Calculated properties

Within DFT (LDA), Hg2SeTe [P3m1, No. 156] is found to have a mean atomic volume of 30.6 Å^3/atom.
A sheet of Ge2Bi2S5 was studied in DFT (PBEsol), where its ionisation energy equals 5.75 eV.
A sheet of Bi3SbSe6 was studied in HSE06+D3(BJ) (remark: doubtful), where its ionisation energy equals 6.05 eV.
RbAgI2 [P-3m1, No. 164] (P = 4 GPa) was studied in DFT (PBEsol), where its wavenumber of the lowest-lying optical phonon at the Brillouin zone centre (negative if imaginary) equals 68.13 1/cm.